{"compound": "monoclinic La2 Ni1 O6 Ti1", "space_group": "P21/m", "method": "r²SCAN+U", "net moment [μB per atom]": 0.00}
{"compound": "orthorhombic Mg1 Pt2 Sn2", "space_group": "Pmmn", "method": "r²SCAN+rVV10", "net moment [μB per atom]": 0.00}
{"compound": "CaGa4O7", "space_group": "C2/c", "method": "r²SCAN", "net moment [μB per atom]": 0.00}
{"compound": "hexagonal Hf1 N1 Zr2", "space_group": "P63/mmc", "method": "r²SCAN", "net moment [μB per atom]": 0.00}
{"compound": "rhombohedral Fe4 Zn1", "space_group": "R-3m", "method": "r²SCAN", "net moment [μB per atom]": 2.06}
{"compound": "CoZn4", "space_group": "P213", "method": "r²SCAN", "net moment [μB per atom]": 0.00}
{"compound": "calcite-type FeBO3", "space_group": "R-3c", "method": "r²SCAN+rVV10", "net moment [μB per atom]": 0.00}
{"compound": "SmB6O8[B(OH)3](OH)5", "space_group": "P-1", "method": "r²SCAN+rVV10", "remark": "4f moments left out", "net moment [μB per atom]": 0.00}
{"compound": "rhombohedral Ga1 O6 Y3", "space_group": "R-3", "method": "r²SCAN", "net moment [μB per atom]": 0.00}
{"compound": "Sm3GaO6", "space_group": "Cmc21", "method": "r²SCAN+rVV10", "remark": "4f moments left out", "net moment [μB per atom]": 0.00}
{"compound": "orthorhombic Ca1 Cu2 O3", "space_group": "Cmmm", "method": "r²SCAN+U", "net moment [μB per atom]": 0.00}
{"compound": "orthorhombic In1 O2 Sc3", "space_group": "Pmmn", "method": "r²SCAN", "net moment [μB per atom]": 0.00}